DFT results

Compound; Symmetry; Case; Theory; Remark; Surface energy [J/m2]
LaMnSi(100) surface; P4/nmm, tetragonal; 10.0 Å thick layer; MACE-MPA-0 (machine-learned potential); -; 0.96
CsI2Tl(10-10) surface; P-3m1, trigonal; 18.0 Å thick layer; PBEsol; doubtful: it includes the strain energy of another functional's geometry; 0.09
Co2Si-type dinickel germanide(010) surface; -; 3.8 Å thick layer; r2SCAN; doubtful: it includes the strain energy of another functional's geometry; 1.79
CrN3Sr3(0001) surface; P63/m, hexagonal; 5.2 Å thick layer; r2SCAN; -; 0.70
Cd3SeTe2(11-20) surface; P3m1, trigonal; 8.9 Å thick layer; LDA; -; 0.34
Al3CuNi(11-20) surface; P3m1, trigonal; 8.1 Å thick layer; SevenNet-l3i5 (machine-learned potential); -; 1.33
titanium aluminide(11-20) surface; P-6m2, hexagonal; 7.1 Å thick layer; r2SCAN; doubtful: it includes the strain energy of another functional's geometry; 1.62
GeSiW(100) surface; C2/m, monoclinic; 8.0 Å thick layer; PET-OMAD-S (machine-learned potential); -; 2.01
Ta2NbC3; C2/m; (100) surface, 13.3 Å film; PET-OMat-S (machine-learned potential); -; 1.21
Hf2N3Ti(100) surface; C2/m, monoclinic; 13.2 Å thick layer; PET-OMAD-S (machine-learned potential); -; 1.57
Rh2O3(II)-type indium(III) oxide(100) surface; -; 16.0 Å thick layer; PBEsol; -; 1.15
CaHfRb2Se4(010) surface; C2/m, monoclinic; 6.1 Å thick layer; PBEsol; -; 0.54